hexagonal HfCuGa (#187) by r2SCAN+SOC → average DOS within approximately ±0.4 eV of the Fermi level 0.341 states/eV per atom
tetragonal NiAl₅ (#140) by DFT-PBEsol → average DOS within approximately ±0.4 eV of the Fermi level 0.287 states/eV per atom
orthorhombic LaCuGa (#44) by r2SCAN+SOC → average DOS within approximately ±0.4 eV of the Fermi level 0.531 states/eV per atom
monoclinic Sc₅Nb₂O₁₂ (#12), biaxial ε∥ = -0.5%, (100) plane by r2SCAN+D3(BJ) → average DOS within approximately ±0.4 eV of the Fermi level 0.059 states/eV per atom, ΔE vs. the undeformed cell 0.508 meV atom⁻¹, average in-plane stress (σxx + σyy)/2 (tensile > 0) -1.437 GPa
tetragonal Ta₆Zn₂AlIn₃ (#107) by OFR2 → average DOS within approximately ±0.4 eV of the Fermi level 0.405 states/eV per atom
monoclinic Y₆Si₃Te₂S (#12) by DFT (r2SCAN) → average DOS within approximately ±0.4 eV of the Fermi level 0.257 states/eV per atom, maximum zone-centre vibrational frequency of the computational cell 271.3 cm-1, enthalpy of mixing ΔH_mix from the P4/mmm end members Y₂SiTe and Y₂SiS 5.190 meV atom⁻¹
orthorhombic Ta₄Mo₃Pt (#47) by DFT-PBEsol → average DOS within approximately ±0.4 eV of the Fermi level 0.630 states/eV per atom, Hill shear modulus 99.36 GPa, Young's modulus E in the Hill approximation 263.5 GPa, maximum zone-centre vibrational frequency of the computational cell 249.6 cm-1, Voigt-Reuss-Hill Poisson ratio ν_VRH 0.326, longitudinal wave velocity of the polycrystalline aggregate 5.008 km s⁻¹
orthorhombic Sr₂Ni₃AuZn₄ (#38) by AM05 → average DOS within approximately ±0.4 eV of the Fermi level 0.521 states/eV per atom
orthorhombic InSb (#63), +3.6% (010) biaxial strain, out-of-plane dimension fixed by r2SCAN-L → average DOS within approximately ±0.4 eV of the Fermi level 0.449 states/eV per atom, ΔE vs. the undeformed cell 15.66 meV atom⁻¹, average in-plane stress (σxx + σyy)/2 (tensile > 0) 2.407 GPa
Ba3Ti2Se6 (I4/mmm) by DFT (r2SCAN) (remark: doubtful) → average DOS within approximately ±0.4 eV of the Fermi level 0.586 states/eV per atom, spin polarization ratio near the Fermi energy 82.09 %, highest spin moment of any atom 0.768 μB
orthorhombic LaCu₂Si₂ (#69) by DFT (LDA) → average DOS within approximately ±0.4 eV of the Fermi level 0.294 states/eV per atom
CoSn4 (Ccce) by TM → average DOS within approximately ±0.4 eV of the Fermi level 0.412 states/eV per atom
VPt3 (Fmmm) by hybrid DFT (HSE06) → average DOS within approximately ±0.4 eV of the Fermi level 0.597 states/eV per atom, spin polarization ratio near the Fermi energy 40.56 %, highest spin moment of any atom 1.915 μB [experimental value: VPt3 (phase not stated): ordered moment 1 μB (for V, 1.7 K, atomically ordered)]
tetragonal BeCuAgGeTe₄ (#82) by DFT (r2SCAN) → average DOS within approximately ±0.4 eV of the Fermi level 0.231 states/eV per atom, maximum zone-centre vibrational frequency of the computational cell 435.9 cm-1, enthalpy of mixing ΔH_mix from the I4̄2m end members BeCu₂GeTe₄ and BeAg₂GeTe₄ 7.055 meV atom⁻¹
La2YRu3Si6 (C2/m) by hybrid DFT (HSE06) → average DOS within approximately ±0.4 eV of the Fermi level 0.476 states/eV per atom, maximum zone-centre vibrational frequency of the computational cell 379.1 cm-1
trigonal NiAgIn₂ (#164) by DFT-PBEsol → average DOS within approximately ±0.4 eV of the Fermi level 0.483 states/eV per atom, maximum zone-centre vibrational frequency of the computational cell 230.2 cm-1
orthorhombic Y₂Ti₃MnAl₄C₂ (#69) by r2SCAN+rVV10 (remark: not the ground state) → average DOS within approximately ±0.4 eV of the Fermi level 0.508 states/eV per atom, spin polarization ratio near the Fermi energy 20.08 %, highest spin moment of any atom 2.705 μB
orthorhombic Li₂MgIr₃Ni₃Ga₃ (#44) by AM05 → average DOS within approximately ±0.4 eV of the Fermi level 0.315 states/eV per atom
orthorhombic Ge₂Sn₄SiC (#38) by DFT (r2SCAN) → average DOS within approximately ±0.4 eV of the Fermi level 0.188 states/eV per atom, maximum zone-centre vibrational frequency of the computational cell 489.2 cm-1
LiSe3S5 (P1) by HSEsol → average DOS within approximately ±0.4 eV of the Fermi level 0.238 states/eV per atom
hexagonal HfTi₂S₃ (#190) by mBEEF → average DOS within approximately ±0.4 eV of the Fermi level 0.211 states/eV per atom, enthalpy of mixing ΔH_mix from the P6̄m2 end members TiS and HfS 7.380 meV atom⁻¹
RhCu2Ag2 (C2/m) by DFT (r2SCAN) → average DOS within approximately ±0.4 eV of the Fermi level 0.563 states/eV per atom, maximum zone-centre vibrational frequency of the computational cell 205.0 cm-1, enthalpy of mixing ΔH_mix from the I4/m end members RhCu₄ and RhAg₄ 85.06 meV atom⁻¹
rhombohedral ZrTi₃Fe₂Al₆ (#160) by DFT-PBEsol → average DOS within approximately ±0.4 eV of the Fermi level 1.033 states/eV per atom, spin polarization ratio near the Fermi energy -6.60 %, maximum zone-centre vibrational frequency of the computational cell 530.0 cm-1, highest spin moment of any atom 1.454 μB, enthalpy of mixing ΔH_mix from the R3̄m end members Zr₂FeAl₃ and Ti₂FeAl₃ 5.845 meV atom⁻¹
Ba6SrCa2Zn3 (Cmm2), +3% biaxial strain in the (001) plane by DFT (r2SCAN) → average DOS within approximately ±0.4 eV of the Fermi level 1.156 states/eV per atom, average in-plane stress (σxx + σyy)/2 (tensile > 0) 0.831 GPa